Simulation summary

| Crystal | Symmetry | Functional | Magnetization M [μ_B/atom] |
|---|---|---|---|
| In5B6 | C2/m | r2SCAN | 0.00 |
| PtSc2S4 | Immm | r2SCAN+rVV10 | 0.00 |